Calculated properties

crystal, system, method, mean Ni–Te bond distance [angstrom], mean Ni–P bond distance [angstrom], shortest intermolecular H···H distance [angstrom], closest approach of carbon and hydrogen atoms in different molecules [angstrom], shortest intermolecular C···C distance [angstrom]
solid Ni(C12H28NP2Te)2 (C12H28NP2Te has SMILES CC(C)P(N=P([Te-])(C(C)C)C(C)C)C(C)C), "crystal of discrete molecules packed in P-1, 1 f.u. in the primitive cell", rev-vdW-DF2, 2.494, 2.245, 2.18, 2.84, 3.49